Cs2SrRuO6 (Fm-3m)
functional: WC
CBM effective mass: 0.77 m_0

tetragonal scheelite lutetium orthoniobate
functional: N12
CBM effective mass: 2.29 m_0

LaScInN₃ (#10)
functional: GGA-PBEsol
CBM effective mass: 0.49 m_0

Na3BiS4 (I-42m)
functional: HSE
CBM effective mass: 0.63 m_0